ZrRb₂Cl₄Br₂ (C2/m, no. 12), yttrium at the zirconium position, 1 of 4 replaced by AM05 (remark: doubtful: the moment doesn't fit the electron count, so bands are partly filled on this k-mesh) => net spin moment of the cell 0.795 μB, largest spin moment on one atom 0.126 μB
wolframite-type WNiO₄, aluminum at the tungsten position, dopant: Al, 25% by DFT-PBEsol (remark: not the ground state) => net spin moment of the cell 5 μB, largest spin moment on one atom 1.336 μB
PH₄I (P4/nmm, no. 129), molybdenum at the phosphorus position, 1 of 8 replaced by revTPSS => net spin moment of the cell 1 μB, largest spin moment on one atom 0.917 μB
PbLi₂GeCl₆ (R3, no. 146), neutral antisite germanium on the lithium sublattice (site 2 of 2), simulation box of 40 atoms by DFT-r2SCAN => net spin moment of the cell 1 μB, largest spin moment on one atom 0.104 μB
AlB₂P₂As (Cmc2₁, no. 36), neutral vacancy on the phosphorus sublattice (next to 2 B), simulation box of 72 atoms by DFT-r2SCAN => net spin moment of the cell 1 μB, largest spin moment on one atom 0.318 μB
Bi2S3 (P-1), Ti substituting for Bi (site 2 of 3), 1 in 12 by r²SCAN+D3(BJ) => net spin moment of the cell 1 μB, largest spin moment on one atom 0.852 μB
SnGeS₂Se₂ (P3m1, no. 156), phosphorus at the selenium position (next to 3 Ge), 1 of 8 replaced by r²SCAN+rVV10 => net spin moment of the cell 1 μB, largest spin moment on one atom 0.394 μB
delafossite GaCuO₂, chromium at the copper position, dopant: Cr, 25% by DFT (LDA) => net spin moment of the cell 4.968 μB, largest spin moment on one atom 3.552 μB
Al₄VO₇ (Cmcm, no. 63), titanium at the vanadium position, 1 of 4 replaced by r²SCAN+D3(BJ) => net spin moment of the cell 11 μB, largest spin moment on one atom 2.411 μB
YNi3 (C2/m), Ta substituting for Y (16-fold site), 1 in 9 by DFT-PBEsol (remark: doubtful: two programs disagree under PBEsol) => net spin moment of the cell 0.004 μB
Mn₂MgP₂O₈F₂ (P-1, no. 2), neutral vacancy on the manganese sublattice (site 2 of 2), simulation box of 30 atoms by r²SCAN+rVV10 => net spin moment of the cell 3 μB, largest spin moment on one atom 3.380 μB
HgCdTe₂ (I-42d, no. 122), lead at the cadmium position, 1 of 8 replaced by PBEsol0 => net spin moment of the cell 0.000 μB, largest spin moment on one atom 0.000 μB
Y₂CN₂O₂ (P6₃/mmc, no. 194), aluminum at the carbon position, 1 of 6 replaced by optB88-vdW (remark: doubtful) => net spin moment of the cell 0.394 μB, largest spin moment on one atom 0.083 μB
thortveitite (Sc₂Si₂O₇) (C2/m, no. 12), iridium at the silicon position, 1 of 8 replaced by optB86b-vdW => net spin moment of the cell 1 μB, largest spin moment on one atom 0.575 μB
MoNCl₃ (P-1, no. 2), neutral vacancy on the nitrogen sublattice (site 2 of 2), simulation box of 40 atoms by DFT-r2SCAN => net spin moment of the cell 3 μB
GeGa₂O₄ (Ama2, no. 40), hydrogen at the oxygen position (site 1 of 3), 1 of 24 replaced by DFT-r2SCAN => net spin moment of the cell 1 μB, largest spin moment on one atom 0.076 μB
MnPbNa₂Cl₆ (R3, no. 146), neutral vacancy on the sodium sublattice (site 1 of 2), simulation box of 30 atoms by r²SCAN+rVV10 => net spin moment of the cell 14 μB, largest spin moment on one atom 4.555 μB
IrLaH₆ (R-3m, no. 166), cerium at the lanthanum position, 1 of 4 replaced by DFT-r2SCAN (remark: doubtful) => net spin moment of the cell 1 μB, largest spin moment on one atom 0.983 μB
TaKO₃ (Pm-3m, no. 221), zinc at the tantalum position, 1 of 8 replaced by PBEsol+SOC => net spin moment of the cell 2.996 μB, largest spin moment on one atom 0.249 μB, largest orbital moment on one atom, in size 0.011 μB
Al₆C₃N₂ (R-3m, no. 166), rhodium at the aluminum position (next to 1 N), 1 of 24 replaced by PBEsol+SOC (remark: doubtful: the moment doesn't fit the electron count, so bands are partly filled on this k-mesh) => net spin moment of the cell 0.678 μB, largest spin moment on one atom 0.320 μB, largest orbital moment on one atom, in size 0.034 μB
zincblende BeS, manganese at the beryllium position, 1 of 27 replaced by PBEsol+SOC => net spin moment of the cell 5 μB, largest spin moment on one atom 4.083 μB, largest orbital moment on one atom, in size 0.004 μB
CoNa₂F₂Cl₂ (C2/m, no. 12), selenium at the chlorine position, 1 of 8 replaced by TASK => net spin moment of the cell 13 μB, largest spin moment on one atom 2.826 μB
Heusler Co₂MnSi, zirconium at the cobalt position, 1 of 16 replaced by DFT-r2SCAN => net spin moment of the cell 41 μB, largest spin moment on one atom 3.284 μB
CrAgRb₂Cl₆ (P1, no. 1) by HLE17 => net spin moment of the cell 8.993 μB, largest spin moment on one atom 3.234 μB
Al₂Fe₃Si₃ (P-1, no. 2), copper at the aluminum position (13-fold site), 1 of 8 replaced by r²SCAN+rVV10 (remark: doubtful: the moment doesn't fit the electron count, so bands are partly filled on this k-mesh) => net spin moment of the cell 1.026 μB, largest spin moment on one atom 0.921 μB
monoclinic fergusonite NbLuO₄, ruthenium at the niobium position, dopant: Ru, 12.5% by DFT-PBEsol => net spin moment of the cell 1 μB, largest spin moment on one atom 0.502 μB
benitoite-type BaSi₄O₉, bromine at the oxygen position (2-fold site), 1 of 18 replaced by DFT-r2SCAN => net spin moment of the cell 1 μB, largest spin moment on one atom 0.101 μB
SnRb₂Sb₂ (C2/c, no. 15), silicon at the antimony position, 1 of 12 replaced by DFT-PBEsol => net spin moment of the cell 1 μB, largest spin moment on one atom 0.311 μB
AuGaSe2 (Cc), neutral Ga vacancy, 32-atom cell by DFT-PBEsol (remark: doubtful: the moment doesn't fit the electron count, so bands are partly filled on this k-mesh) => net spin moment of the cell 0.502 μB, largest spin moment on one atom 0.117 μB
BaLaNO (Pmc21), neutral N vacancy, 32-atom cell by DFT-r2SCAN => net spin moment of the cell 1 μB, largest spin moment on one atom 0.027 μB
cubic pyrochlore Nb₂Ca₂O₇, silicon at the oxygen position (next to 4 Ca), 1 of 28 replaced by DFT-r2SCAN (remark: doubtful: the moment doesn't fit the electron count, so bands are partly filled on this k-mesh) => net spin moment of the cell 2.222 μB, largest spin moment on one atom 0.605 μB
L12 Pd₃Fe, vanadium at the iron position, 1 of 8 replaced by r²SCAN+rVV10 (remark: doubtful) => net spin moment of the cell 33.35 μB